Simulation summary

At the r²SCAN level, Sc2SeS (R-3m) shows a density of states within about 0.2 eV of the Fermi energy of 0.491 states/eV per atom, a ⟨v_F⟩ of 4.111 10⁵ m/s, a ħω_p (directional average) of 3.821 eV, an in-plane Drude plasma frequency of 4.333 eV, an intraband plasma energy for polarisation parallel to the c axis of 2.501 eV and a direction-averaged ρλ of 17.64 10⁻¹⁶ Ω m².
At the SCAN+rVV10 level, CoPt2NiSi2 (R3m) (+0.75% biaxial strain in the (0001) plane) shows a density of states within about 0.2 eV of the Fermi energy of 0.338 states/eV per atom, an E_strain of 1.526 meV per atom and a ⟨σ_∥⟩ (tension positive) of 2.164 GPa.
At the r²SCAN level, Zr4CN (Cmmm) (+1% biaxial strain in the (010) plane) shows a density of states within about 0.2 eV of the Fermi energy of 0.544 states/eV per atom, an E_strain of 3.697 meV per atom and a ⟨σ_∥⟩ (tension positive) of 3.539 GPa.
At the r²SCAN level, Ti2Ni (I4/mmm) shows a density of states within about 0.2 eV of the Fermi energy of 0.703 states/eV per atom and a ⟨v_F⟩ of 3.726 10⁵ m/s.
According to PBEsol, Ga2SbS4 (I4/m) (+2.4% biaxial strain in the (001) plane) (remark: doubtful: a missing or small moment may come from starting with too little spin, or none) has a density of states within about 0.2 eV of the Fermi energy of 0.629 states/eV per atom.
At the LDA level, SnWMoSe6 (Cm) (on the lattice of SnWMoS6) shows a density of states within about 0.2 eV of the Fermi energy of 0.223 states/eV per atom.
According to PBEsol, Y2NiZnSi2 (Pmm2) has a density of states within about 0.2 eV of the Fermi energy of 0.644 states/eV per atom, a Hill shear modulus of 53.38 GPa, an E_Hill of 135.8 GPa, a ħω_p (directional average) of 3.726 eV, a direction-averaged ρλ of 15.26 10⁻¹⁶ Ω m² and a Poisson's ratio ν_H in the Hill approximation of 0.272.
According to r²SCAN+SOC, SrNb2Cu2 (I4/mmm) has a density of states within about 0.2 eV of the Fermi energy of 0.984 states/eV per atom.